DFT (r2SCAN) run on B2 nickel monoaluminide finished: maximum phonon energy = 47 meV
DFT (r2SCAN) run on HfRuPtZn [F-43m] finished: maximum phonon energy = 27 meV
PBEsol with spin–orbit coupling run on rock-salt lanthanum antimonide [Fm3̄m, No. 225] finished: maximum phonon energy = 19 meV
PBEsol with spin–orbit coupling run on Sc2AsTe [R-3m] finished: maximum phonon energy = 32 meV